NaYZr2O6 in Amm2 was studied in PBE, where its longest distance from Na to its first shell of neighbours equals 2.411 Å.

KNaTiO3 in C2/c (-1.5% uniaxial strain parallel to [010]) was studied in PBEsol, where its longest distance from Na to its first shell of neighbours equals 2.325 Å and its mean transverse strain equals 0.368 %.